Calculated properties

r²SCAN run on Ca3MoO6 [R-3], at 600 K finished: lattice thermal conductivity (a) = 3.5 W/(m K), lattice thermal conductivity (b) = 3.5 W/(m K), lattice thermal conductivity (c) = 3.1 W/(m K)
r2SCAN+SOC run on orthorhombic NiTiSi (remark: The undoped crystal's own electrons and holes change the coefficient by 10 μV/K or more up to 10²¹ per cm³ at 300 K, up to 10²¹ at 600 K and up to 10²¹ at 900 K, and the second set's often at heavier doping and lower temperature too. Those values, of which some even have their sign reversed, hang on the overlap, and on giving electrons and holes the same relaxation time. HSE06 gives these bands no gap) finished: undoped conductivity over relaxation time (300 K) = 21 ×10¹⁸ per Ω m s, undoped conductivity over relaxation time (600 K) = 27 ×10¹⁸ per Ω m s, undoped conductivity over relaxation time (900 K) = 34 ×10¹⁸ per Ω m s